DFT results

[r2SCAN meta-GGA] AlSc2Y6 in P4_2/mnm: mean Bader basin volume V_Bader of Y = 25.4 Å³, mean Bader basin volume V_Bader of Sc = 35.5 Å³, mean Bader basin volume V_Bader of Al = 42.1 Å³
[r2SCAN meta-GGA] K3Os2P3 in P21/m: mean Bader basin volume V_Bader of K = 21.6 Å³, mean Bader basin volume V_Bader of Os = 20.5 Å³, mean Bader basin volume V_Bader of P = 28.1 Å³
[r2SCAN meta-GGA] CaNaPbTl in F-43m: mean Bader basin volume V_Bader of Na = 9.9 Å³, mean Bader basin volume V_Bader of Ca = 16.0 Å³, mean Bader basin volume V_Bader of Tl = 39.6 Å³, mean Bader basin volume V_Bader of Pb = 47.9 Å³
[r2SCAN meta-GGA] AgCa6Pt2 in Immm: mean Bader basin volume V_Bader of Ca = 19.1 Å³, mean Bader basin volume V_Bader of Pt = 45.1 Å³, mean Bader basin volume V_Bader of Ag = 52.0 Å³
[r2SCAN meta-GGA] CrCs2Cu2S4 in P4_2/mcm: mean Bader basin volume V_Bader of Cs = 34.3 Å³, mean Bader basin volume V_Bader of Cu = 14.0 Å³, mean Bader basin volume V_Bader of Cr = 10.1 Å³, mean Bader basin volume V_Bader of S = 28.4 Å³
[r2SCAN meta-GGA] YNiAl3 in Pnma: mean Bader basin volume V_Bader of Y = 16.7 Å³, mean Bader basin volume V_Bader of Ni = 28.2 Å³, mean Bader basin volume V_Bader of Al = 13.9 Å³
[r²SCAN+rVV10] CaGa2Br8 in C2/m: mean Bader basin volume V_Bader of Ca = 13.9 Å³, mean Bader basin volume V_Bader of Ga = 12.6 Å³, mean Bader basin volume V_Bader of Br = 39.7 Å³
[r2SCAN meta-GGA] AlB2Li3O6 in P-1: mean Bader basin volume V_Bader of Li = 3.0 Å³, mean Bader basin volume V_Bader of Al = 3.5 Å³, mean Bader basin volume V_Bader of B = 1.5 Å³, mean Bader basin volume V_Bader of O = 16.4 Å³
[r²SCAN+rVV10] Br6MgRa2 in P2_1/c: mean Bader basin volume V_Bader of Ra = 31.1 Å³, mean Bader basin volume V_Bader of Mg = 5.9 Å³, mean Bader basin volume V_Bader of Br = 38.8 Å³
[r²SCAN+rVV10] C16H13Br4N in P-1: mean Bader basin volume V_Bader of C = 9.4 Å³, mean Bader basin volume V_Bader of H = 6.9 Å³, mean Bader basin volume V_Bader of N = 10.6 Å³, mean Bader basin volume V_Bader of Br = 35.5 Å³
[r2SCAN meta-GGA] Y2Co3 in Immm: mean Bader basin volume V_Bader of Y = 16.2 Å³, mean Bader basin volume V_Bader of Co = 19.1 Å³
[r2SCAN meta-GGA] Sc3GeC in Cmcm: mean Bader basin volume V_Bader of Sc = 12.3 Å³, mean Bader basin volume V_Bader of Ge = 32.4 Å³, mean Bader basin volume V_Bader of C = 18.6 Å³
[r2SCAN meta-GGA] FeNi5Pt6 in Immm: mean Bader basin volume V_Bader of Fe = 9.3 Å³, mean Bader basin volume V_Bader of Ni = 10.0 Å³, mean Bader basin volume V_Bader of Pt = 16.6 Å³
[r2SCAN meta-GGA] Os2Zr in P6_3/mmc: mean Bader basin volume V_Bader of Zr = 13.1 Å³, mean Bader basin volume V_Bader of Os = 18.5 Å³
[r2SCAN meta-GGA] K2NaScF6 in I4/m: mean Bader basin volume V_Bader of K = 19.2 Å³, mean Bader basin volume V_Bader of Na = 7.6 Å³, mean Bader basin volume V_Bader of Sc = 8.0 Å³, mean Bader basin volume V_Bader of F = 15.9 Å³
[r2SCAN meta-GGA] Au8Cu2Sc in C2/m: mean Bader basin volume V_Bader of Sc = 10.0 Å³, mean Bader basin volume V_Bader of Cu = 11.4 Å³, mean Bader basin volume V_Bader of Au = 18.8 Å³
[r²SCAN+rVV10] C15H11BrN2O in P-1: mean Bader basin volume V_Bader of C = 10.0 Å³, mean Bader basin volume V_Bader of H = 6.0 Å³, mean Bader basin volume V_Bader of O = 18.0 Å³, mean Bader basin volume V_Bader of N = 14.9 Å³, mean Bader basin volume V_Bader of Br = 34.1 Å³
[r²SCAN+rVV10] GeBSe4 in I41/a: mean Bader basin volume V_Bader of Ge = 14.9 Å³, mean Bader basin volume V_Bader of B = 7.0 Å³, mean Bader basin volume V_Bader of Se = 28.4 Å³
[r2SCAN meta-GGA] Dy3FeGaSe7 in P63: mean Bader basin volume V_Bader of Dy = 16.6 Å³, mean Bader basin volume V_Bader of Fe = 11.7 Å³, mean Bader basin volume V_Bader of Ga = 13.2 Å³, mean Bader basin volume V_Bader of Se = 29.4 Å³
[r²SCAN+rVV10] GeP3Rb5 in Pnma: mean Bader basin volume V_Bader of Rb = 28.8 Å³, mean Bader basin volume V_Bader of Ge = 20.9 Å³, mean Bader basin volume V_Bader of P = 41.9 Å³
[r2SCAN meta-GGA] AuSiYb in Imm2: mean Bader basin volume V_Bader of Yb = 15.4 Å³, mean Bader basin volume V_Bader of Au = 25.0 Å³, mean Bader basin volume V_Bader of Si = 18.1 Å³
[r2SCAN meta-GGA] Mg2RhGa3 in P63/mmc: mean Bader basin volume V_Bader of Mg = 6.4 Å³, mean Bader basin volume V_Bader of Rh = 26.0 Å³, mean Bader basin volume V_Bader of Ga = 19.8 Å³
[r2SCAN meta-GGA] ordered HfAsTe0.5S0.5 in Imm2: mean Bader basin volume V_Bader of Hf = 13.5 Å³, mean Bader basin volume V_Bader of As = 23.3 Å³, mean Bader basin volume V_Bader of Te = 27.7 Å³, mean Bader basin volume V_Bader of S = 23.7 Å³
[r²SCAN+rVV10] CsGdMgTe3 in Cmcm: mean Bader basin volume V_Bader of Cs = 40.1 Å³, mean Bader basin volume V_Bader of Gd = 18.9 Å³, mean Bader basin volume V_Bader of Mg = 7.1 Å³, mean Bader basin volume V_Bader of Te = 53.0 Å³